Calculated properties

According to DFT-r2SCAN, the S_Si–N_Si pair in diamond cubic silicon [No. 227] has an E_b ((N_Si–S_Si)¹⁺ formed from N_Si⁰ + S_Si¹⁺, positive = bound) of 2.54 eV and an E_b ((N_Si–S_Si)⁰ formed from N_Si⁰ + S_Si⁰, positive = bound) of 2.42 eV.
According to DFT-HSE06, the Y_Al–B_Al pair in 2H-aluminum nitride has an E_b (E_F at the VBM, positive = bound) of 0.64 eV, an E_b (E_F at midgap, positive = bound) of 0.41 eV, an E_b (E_F at the CBM, positive = bound) of 0.51 eV and an E_b (neutral defects, positive = bound) of 0.41 eV.
According to DFT-HSE06, the Mg_Zn–Al_Zn pair in IGZO (InGaZnO₄) [No. 10] (modeled as an ordered alloy) has an E_b ((Al_Zn–Mg_Zn)¹⁺ formed from Al_Zn¹⁺ + Mg_Zn⁰, positive = bound) of 0.01 eV.
At the DFT-r2SCAN level, Ge on Ga's site next to Hf on Ga's site in beta-Ga2O3 [C2/m] shows an E_b ((Ge_Ga–Hf_Ga)²⁺ formed from Ge_Ga¹⁺ + Hf_Ga¹⁺, positive = bound) of -0.32 eV.
At the DFT-r2SCAN level, the V_Si–F_O pair in quartz (silica) [No. 154] shows an E_b ((F_O–V_Si)¹⁺ formed from F_O¹⁺ + V_Si⁰, positive = bound) of 3.04 eV and an E_b ((F_O–V_Si)⁰ formed from F_O¹⁺ + V_Si¹⁻, positive = bound) of 4.58 eV.
At the DFT-HSE06 level, the Fᵢ–Fᵢ pair in monoclinic zirconium dioxide (remark: F_i can rearrange into a lower defect) shows an E_b ((Fᵢ–Fᵢ)²⁻ formed from Fᵢ¹⁻ + Fᵢ¹⁻, positive = bound) of -0.09 eV.
At the DFT-HSE06 level, the Y_Zr–Ta_Hf pair in HZO (HfZrO₄) [No. 7] (modeled as an ordered alloy) shows an E_b (E_F at midgap, positive = bound) of 0.26 eV and an E_b (neutral defects, positive = bound) of 4.31 eV.
At the DFT-r2SCAN level, Cd on Ga's site next to interstitial F in wurtzite GaN [P63mc] (remark: Cd_Ga–F_i can rearrange into a lower defect; F_i can rearrange into a lower defect) shows an E_b ((Cd_Ga–Fᵢ)⁰ formed from Cd_Ga¹⁻ + Fᵢ¹⁺, positive = bound) of 0.84 eV, an E_b ((Cd_Ga–Fᵢ)¹⁻ formed from Cd_Ga¹⁻ + Fᵢ⁰, positive = bound) of 0.48 eV and an E_b ((Cd_Ga–Fᵢ)²⁻ formed from Cd_Ga¹⁻ + Fᵢ¹⁻, positive = bound) of -0.14 eV.
At the DFT-r2SCAN level, the Liᵢ–B_Ga pair in ZB gallium arsenide shows an E_b ((B_Ga–Liᵢ)¹⁺ formed from B_Ga⁰ + Liᵢ¹⁺, positive = bound) of -0.09 eV.
At the DFT-HSE06 level, C on O's site next to Sr on Hf's site in monoclinic HfO2 [P21/c] (remark: the host may rearrange around Sr_Hf(0)) shows an E_b (neutral defects, positive = bound) of 5.07 eV.
According to DFT-r2SCAN, the Zr_Al–Ge_Al pair in corundum (aluminum oxide) (remark: some electrons of Ge_Al–Zr_Al(-4) may be the host's own; Ge_Al–Zr_Al(-4) may not be converged; the host may rearrange around Ge_Al–Zr_Al(-4); some electrons of Ge_Al(-3) may be the host's own) has an E_b ((Ge_Al–Zr_Al)⁴⁻ formed from Ge_Al³⁻ + Zr_Al¹⁻, positive = bound) of 1.09 eV.
According to DFT-HSE06, the Oᵢ–Si_Y pair in cubic yttria [No. 206] (remark: the host may rearrange around Si_Y–O_i(0)) has an E_b (neutral defects, positive = bound) of 3.20 eV.
According to DFT-HSE06, the Hᵢ–V_Sn pair in rutile tin dioxide [No. 136] (remark: the host may rearrange around v_Sn–H_i(0); v_Sn–H_i can rearrange into a lower defect; v_Sn(0) can rearrange into a lower defect; the host may rearrange around v_Sn(0); v_Sn can rearrange into a lower defect) has an E_b (E_F at midgap, positive = bound) of 1.81 eV and an E_b (neutral defects, positive = bound) of 3.23 eV.
According to DFT-HSE06, a vacancy of Al next to interstitial H in zinc-blende AlAs [F-43m] (remark: v_Al–H_i can rearrange into a lower defect; v_Al can rearrange into a lower defect) has an E_b ((V_Al–Hᵢ)¹⁺ formed from V_Al⁰ + Hᵢ¹⁺, positive = bound) of 1.33 eV, an E_b ((V_Al–Hᵢ)⁰ formed from V_Al¹⁻ + Hᵢ¹⁺, positive = bound) of 1.91 eV, an E_b ((V_Al–Hᵢ)¹⁻ formed from V_Al²⁻ + Hᵢ¹⁺, positive = bound) of 2.29 eV and an E_b ((V_Al–Hᵢ)²⁻ formed from V_Al¹⁻ + Hᵢ¹⁻, positive = bound) of 2.28 eV.
According to DFT-HSE06, the Cᵢ–Si_C pair in 4H-silicon carbide (remark: Si_C–C_i(+4) has rearranged away from the named sites; Si_C–C_i(+4) may not be converged) has an E_b ((Si_C–Cᵢ)⁴⁺ formed from Si_C¹⁺ + Cᵢ²⁺ + h⁺, positive = bound) of 5.28 eV.
According to DFT-HSE06, the V_Si–V_O pair in sinoite (disilicon dinitride oxide) (remark: the host may rearrange around v_O–v_Si(+2); a lower state of v_O–v_Si(+2) may be missing; a lower state of v_Si(+1) may be missing; v_Si can rearrange into a lower defect) has an E_b (E_F at the VBM, positive = bound) of 3.12 eV.